{"formula": "ScMg2In5", "sg": "No. 139", "xc": "r2SCAN", "minimum In–In interatomic distance [Å]": 3.14, "dNN(Mg–In) [Å]": 3.14, "dNN(Sc–In) [Å]": 3.14}
{"formula": "Mg4IrAg", "sg": "No. 12", "xc": "r2SCAN", "dNN(Mg–Ir) [Å]": 2.68, "dNN(Mg–Ag) [Å]": 2.82}
{"formula": "TaNb2Ru5B2", "sg": "No. 127", "xc": "r2SCAN", "dNN(Ru–B) [Å]": 2.18, "dNN(Ta–Ru) [Å]": 2.63, "dNN(Nb–B) [Å]": 2.70}
{"formula": "CeU2S5", "sg": "No. 33", "xc": "r2SCAN", "dNN(U–S) [Å]": 2.66, "dNN(Ce–S) [Å]": 2.91}